{"compound": "Ni2Ru2Co4Si3Ge", "space_group": "Pm", "method": "r²SCAN", "magnetization M [μ_B/atom]": 0.42}
{"compound": "FeCo4Pt(10-10)", "space_group": "P6/mmm, no. 191", "system": "thickness t = 13.8 Å", "method": "HSE", "remark": "doubtful: the cells may be in different spin or electronic states, so their differences needn't come from the stated change", "magnetization M [μ_B/atom]": 1.90}